Simulation summary

Compound & Symmetry & System & Functional & Result \\
\hline
Ca(BrO3)2·H2O & #14 & (100) surface plane & r2SCAN meta-GGA & surface formation energy 0.24 J/m² \\
Mg2InSbN4 & #31 & - & HSE06 hybrid DFT & theoretical E_g^dir 2.29 eV; theoretical band gap including spin-orbit coupling 2.29 eV; ρ 5.12 g cm⁻³; E_compound − E_competing phases 84 meV atom⁻¹ \\
ruthenium silicide Ru5Si3 & #55 & - & phonons alone in r2SCAN, at 300 K & conduction-electron mean free path at 300 K calculated with r2SCAN plus any correction for spin-orbit interaction 2.3 nm; phonon-limited electrical resistivity at 300 K (r2SCAN, including any spin-orbit correction) 77.26 μΩ·cm \\
ordered Ga0.5Al0.5O & #46 & (112) surface plane & r2SCAN meta-GGA & surface formation energy 0.71 J/m² \\